DFT results

[rVV10+SOC] BrCrSe (P3m1): largest atomic spin magnetic moment = 3.013 μ_B, largest magnitude of the atomic orbital moment μ_L = 0.003 μ_B
[hybrid DFT (HSE06)] FeO6Pd2 (P-31m): largest atomic spin magnetic moment = 2.234 μ_B
[PBEsol+SOC] CrCs2F6 (Fm-3m), (110) facet, 6.3 Å thick layer: largest atomic spin magnetic moment = 1.875 μ_B, largest magnitude of the atomic orbital moment μ_L = 0.353 μ_B
[DFT-PBEsol] Br7Mn2Rb3 (I4/mmm), (001) facet, 13.6 Å thick layer (remark: not the ground state): largest atomic spin magnetic moment = 4.458 μ_B
[DFT (r2SCAN)] CuF6NaSr (P312): largest atomic spin magnetic moment = 1.242 μ_B
[EV93] FeCuSbAsO6 (R3): largest atomic spin magnetic moment = 1.877 μ_B
[DFT-PBEsol] double perovskite Cl6Cs2NaSb, neutral Sb vacancy (V_Sb), 40-atom simulation cell: largest atomic spin magnetic moment = 0.181 μ_B
[EV93] CsVS2O8 (P-3): largest atomic spin magnetic moment = 1.877 μ_B